At the DFT-PBEsol level, trigonal Pt-Ni-Cu compound PtNiCu3 (P3m1, No. 156) (at the lattice parameters of PtNiAl3) shows a mean NN distance of 2.460 angstrom and an average first-shell bond length around the Cu site of 2.681 angstrom.
At the DFT-PBEsol level, tetragonal Mn-Fe-Al-Sn compound MnFeAl2Sn2 (P-4m2, No. 115) shows a DOS within ~0.2 eV of E_F of 0.741 states/eV per atom, a spin polarization ratio near the Fermi energy of -54.08 % and a largest single-site spin moment (m_max) of 1.933 Bohr magnetons.
According to DFT-PBEsol, hexagonal Ru-Rh compound Ru9Rh (P-6m2, No. 187) (-3% (0001) biaxial strain, out-of-plane dimension fixed) has a DOS within ~0.2 eV of E_F of 0.753 states/eV per atom, an energy relative to the unstrained structure of 69.46 meV atom⁻¹ and a mean in-plane stress σ_∥ (positive = tensile) of -29.95 GPa.
According to DFT-PBE, Ag3CuI4 (P-43m) (+0.8% biaxial strain in the (110) plane) has a crystallographic density D_x of 5.407 g/cc, a mean NN distance of 2.736 angstrom, a shortest Ag–neighbor distance in the first coordination shell of 2.871 angstrom, a maximum first-shell Ag–neighbour separation r_max of 2.874 angstrom and an out-of-plane strain ε_⊥ for the (110) orientation of -0.864 %.
According to DFT-PBEsol, MnP-type platinum monosilicide (under +3.6% shear between [100] and [001]) has a calculated VBM–CBM gap of 0.00 eV. Experiment gives unstrained PtSi (B31, Pnma) a band gap of 0 eV (a metal, no gap).
At the DFT-PBE level, hexagonal titanium monoaluminide (TiAl) (P-6m2, No. 187) (remark: doubtful) shows a magnetic moment of 0.05 μB/atom.
According to MACE-MPA-0 (machine-learned potential), tetragonal lead zirconium titanium oxide (Pb3ZrTi2O9) (P4mm, No. 99) (under biaxial strain of +0.75% in the (001) plane) has an average volume per atom of 14.7 Å3/atom.
At the DFT-PBEsol level, tetragonal cesium silver lead iodide (CsAgPb2I6) (P4/mmm, No. 123) shows a formation energy of -0.62 eV per atom.
According to DFT (r2SCAN), B2 PdIn has a DOS within ~0.2 eV of E_F of 0.310 states/eV per atom, a mean magnitude of the group velocity on the Fermi surface of 11.68 10⁵ m/s, a G_VRH of 34.11 GPa, an aggregate Young's modulus Y (VRH) of 94.23 GPa, a second-order elastic constant C11 of 154.0 GPa and a second-order elastic constant C12 of 121.2 GPa.
At the PBE+D3(BJ) level, hexagonal LaSbTe4 (P-6m2, No. 187) shows a crystallographic density D_x of 6.343 g/cc, a mean NN distance of 3.126 angstrom, a cell parameter a of 4.372 angstrom, a c of 12.19 angstrom and an average nearest-neighbor distance at the 6-coordinate La site of 3.162 angstrom.
According to DFT (r2SCAN), rhombohedral germanium(II) sulfide (GeS) (R3m, No. 160) (remark: doubtful: it relaxed to a cell whose proportions differ from the given one's by over 8%; without LO-TO splitting) has a highest-frequency Γ mode without LO–TO splitting of 264 cm-1.
According to DFT-PBEsol, rhombohedral indium gallium phosphide (In2Ga3P5) (R3m, No. 160) has a cell parameter a of 3.965 angstrom, a c of 48.83 angstrom, a crystallographic density D_x of 4.448 g/cc and a mean NN distance of 2.399 angstrom.
According to DFT-PBE, rhombohedral gallium aluminum oxide (GaAl3O6) (R-3, No. 148) (+2% axial strain in the [11-20] direction) has an energy relative to the unstrained structure of 3.725 meV atom⁻¹ and a uniaxial stress (tension positive) of 6.800 GPa.
According to SCAN, WZ aluminium arsenide has a lowest optical-branch frequency at the BZ center (negative for an imaginary mode) of 79.53 cm-1.
According to MACE-MPA-0 (machine-learned potential), tetragonal calcium indium silicide (CaIn2Si2) (P4mm, No. 99) (under biaxial strain of +2% in the (001) plane) has an average volume per atom of 28.7 Å3/atom.
At the MACE-MPA-0 (machine-learned potential) level, GaAlAsBi (I212121) (+2% biaxial strain in the (001) plane) shows an average volume per atom of 28.5 Å3/atom.